Simulation summary

1. SnSSe (Ima2): r2SCAN+D3(BJ) enthalpy of formation -0.39 eV per atom